Calculated properties

Compound; Symmetry; Theory; Formation enthalpy [eV atom⁻¹]
FeRhPt2; P4/mmm; DFT-r2SCAN; -0.27
AcAu2In2; I4/mmm; DFT-r2SCAN; -0.73
Cs₂Cu₂NbTe₄; C222, #21; r2SCAN+rVV10; -0.67
CsLiPbBr₄; P2₁/m, #11; r2SCAN+rVV10; -1.53
TiRhGe; P-62m, #189; DFT-r2SCAN; -0.81
NbPd₅Al₄; P4/mmm, #123; DFT-r2SCAN; -0.77
Ca₂Ni₃PdAs₄; P-4m2, #115; DFT-r2SCAN; -0.74
V₇Co; I4/mmm, #139; DFT-r2SCAN; -0.07
Lu₅Ir₄Ge₁₀; P4/mbm, #127; DFT-r2SCAN; -0.77
Ag₇Au₂Al₂; C2/m, #12; DFT-r2SCAN; -0.08
In₂PaBr₆; P2₁/c, #14; r2SCAN+rVV10; -1.28
CsUO₃Br; P2₁/m, #11; r2SCAN+rVV10; -2.86
Cd3BeTe4; I-42m; r2SCAN+rVV10; -0.49
Au₂AgSb; P4/mmm, #123; DFT-r2SCAN; 0.07
Ca6Ga2N; Fm-3m; DFT-r2SCAN; -0.54
Ag8GaAl4; Amm2; DFT-r2SCAN; -0.03
SrPd₃Bi₃; P6₃/m, #176; r2SCAN+rVV10; -0.46
Pd₆Ag₂P; Fm-3m, #225; DFT-r2SCAN; -0.27
SrCaIn₄O₈; R3m, #160; DFT-r2SCAN; -2.15
Ba2AuI; R3m; r2SCAN+rVV10; -1.20
Ca12MgCu6; Im-3; DFT-r2SCAN; -0.05
C₁₀H₈N₂; P2₁/c, #14; r2SCAN+rVV10; 0.14
Ag₄PdF₇; P1, #1; DFT-r2SCAN; -1.27
TaCrPt₆; P4/mmm, #123; DFT-r2SCAN; -0.57